Computed values

r2SCAN gives Cu3AsTe4 [I-42m] (+2% uniaxial strain along [100]) (remark: without LO-TO splitting) a top zone-centre optical mode of 192 1/cm.
HSE06 gives Nb2GaSb3 [P-4m2] a ΔEf of -0.39 eV/atom.